DFT results

[PBEsol+DMFT at 600 K with a fixed double counting] FePtAl2 (Fm-3m), double counting: fixed, bands: pbesol, kelvin: 600: relative DMFT spectral weight of the magnetic ions at the poorer gap edge (taken as 0 for no gap or a gap set by a wide band) = 0.00 %
[r2SCAN meta-GGA] Be2InSi2N5 (P2_1): E_f = -1.07 eV atom⁻¹
[DFT (HSE06)] CuCd4O5 (I4/m), start: HSE06: HSE06 starting-point band gap for G0W0 = 1.03 eV
[r2SCAN meta-GGA] L10 NiCu (P4/mmm): bulk modulus B0 = 193 GPa